Calculated properties

At the WC level, the strontium tin lead silicide Sr2SnPbSi in Pm, no. 6 ((010) biaxial strain, ε = +1.2%) shows a density of states N(E) averaged over approximately EF ± 0.2 eV of 0.459 states/eV per atom. At the HSE06 hybrid DFT level, ordered Ba0.5Ca0.5AgSn in Imm2, no. 44 shows a density of states N(E) averaged over approximately EF ± 0.2 eV of 0.220 states/eV per atom, a VRH shear modulus G of 25.65 GPa, a Young's modulus E in the Hill approximation of 64.37 GPa, a νH of 0.255, a polycrystalline longitudinal sound velocity of 3.525 km s⁻¹ and a polycrystalline transverse sound velocity of 2.022 km s⁻¹.